Computed values

## Ba6Hf3O10(O2)2 in C2/c, #15
a learned potential, on slabs that it relaxed and DFT didn't results
mean surface energy of the equilibrium shape, from slabs that a learned potential relaxed and DFT didn't: 0.81 J/m²
share of the equilibrium shape on its main form of face, from slabs that a learned potential relaxed and DFT didn't: 57 %
flatness of the equilibrium shape, from slabs that a learned potential relaxed and DFT didn't: 2.44
elongation of the equilibrium shape, from slabs that a learned potential relaxed and DFT didn't: 1.01
sphericity of the equilibrium shape, from slabs that a learned potential relaxed and DFT didn't: 0.77

## Bi8Ge6O23(O2) in P1, #1
HSE06 results
formation energy: -1.39 eV/atom

## Zr6Cu17Al7 in Fm-3m, #225
r2SCAN results
volume: 14.3 Å³/atom

## MgZn3 in P6_3/mmc, #194
r2SCAN+rVV10 results
magnetic moment: 0.00 μB/atom